Calculated properties

tetragonal (P42/nmc) HfO2 with Al on 3.12% of the cation sites and F on 1.56% of the anion sites, stress-free, one quasi-random Hf31AlO63F cell; r2SCAN+rVV10 (remark: the tetragonal cell is distorted, and is tetragonal only on average); effective coordination number of F: 1.1; mean bond length of F: 1.889 Å
antipolar orthorhombic (Pbca) ZrO2 with La on 12.5% of the cation sites and F on 6.25% of the anion sites, stress-free, one quasi-random Zr28La4O60F4 cell; r2SCAN+rVV10; effective coordination number of F: 2.7; mean bond length of F: 2.248 Å
tetragonal (P42/nmc) phase of ZrO<sub>2</sub> with cation-site Y on 12.5% of cation sites and anion-site F on 6.25% of anion sites, zero pressure, one Zr<sub>28</sub>Y<sub>4</sub>O<sub>60</sub>F<sub>4</sub> SQS; r2SCAN+rVV10; effective coordination number of F: 3.0; mean bond length of F: 2.248 Å
antipolar orthorhombic (Pbca) HfO2 with Sc on 12.5% of the cation sites and F on 6.25% of the anion sites, stress-free, one quasi-random Hf28Sc4O60F4 cell; r2SCAN+rVV10; effective coordination number of F: 2.9; mean bond length of F: 2.208 Å
cation-anion co-doped m-ZrO<sub>2</sub> (P21/c), Ga on 12.5% of cation sites, F on 6.25% of anion sites, zero pressure, one Zr<sub>28</sub>Ga<sub>4</sub>O<sub>60</sub>F<sub>4</sub> SQS; r2SCAN+rVV10; effective coordination number of F: 2.5; mean bond length of F: 2.168 Å
cation-anion co-doped m-ZrO<sub>2</sub> (P21/c), La on 6.25% of cation sites, F on 3.12% of anion sites, zero pressure, one Zr<sub>30</sub>La<sub>2</sub>O<sub>62</sub>F<sub>2</sub> SQS; r2SCAN+rVV10; effective coordination number of F: 2.8; mean bond length of F: 2.237 Å
tetragonal (P42/nmc) phase of HfO<sub>2</sub> with cation-site Sc on 6.25% of cation sites and anion-site F on 3.12% of anion sites, zero pressure, one Hf<sub>30</sub>Sc<sub>2</sub>O<sub>62</sub>F<sub>2</sub> SQS; r2SCAN+rVV10; effective coordination number of F: 2.3; mean bond length of F: 2.142 Å
La- and F-doped o-HfO<sub>2</sub> (Pca2₁), La on 6.25% of cation sites and F on 3.12% of anion sites, zero pressure, one Hf<sub>30</sub>La<sub>2</sub>O<sub>62</sub>F<sub>2</sub> SQS; r2SCAN+rVV10; effective coordination number of F: 2.8; mean bond length of F: 2.198 Å
Al- and F-doped o-HfO<sub>2</sub> (Pca2₁), Al on 6.25% of cation sites and F on 3.12% of anion sites, zero pressure, one Hf<sub>30</sub>Al<sub>2</sub>O<sub>62</sub>F<sub>2</sub> SQS; r2SCAN+rVV10; effective coordination number of F: 2.3; mean bond length of F: 2.136 Å
antipolar orthorhombic ZrO<sub>2</sub> (Pbca) with 3.12% of the cations replaced by Y and 1.56% of the anions by F, zero pressure, one Zr<sub>31</sub>YO<sub>63</sub>F SQS; r2SCAN+rVV10; effective coordination number of F: 3.0; mean bond length of F: 2.226 Å
cation-anion co-doped m-HfO<sub>2</sub> (P21/c), Y on 3.12% of cation sites, F on 1.56% of anion sites, zero pressure, one Hf<sub>31</sub>YO<sub>63</sub>F SQS; r2SCAN+rVV10; effective coordination number of F: 2.9; mean bond length of F: 2.184 Å
tetragonal (P42/nmc) phase of ZrO<sub>2</sub> with cation-site Y on 6.25% of cation sites and anion-site F on 3.12% of anion sites, zero pressure, one Zr<sub>30</sub>Y<sub>2</sub>O<sub>62</sub>F<sub>2</sub> SQS; r2SCAN+rVV10; effective coordination number of F: 3.2; mean bond length of F: 2.255 Å
antipolar orthorhombic HfO<sub>2</sub> (Pbca) with 3.12% of the cations replaced by La and 1.56% of the anions by F, zero pressure, one Hf<sub>31</sub>LaO<sub>63</sub>F SQS; r2SCAN+rVV10; effective coordination number of F: 2.6; mean bond length of F: 2.204 Å
tetragonal (P42/nmc) ZrO2 with Al on 3.12% of the cation sites and F on 1.56% of the anion sites, stress-free, one quasi-random Zr31AlO63F cell; r2SCAN+rVV10; effective coordination number of F: 1.1; mean bond length of F: 1.919 Å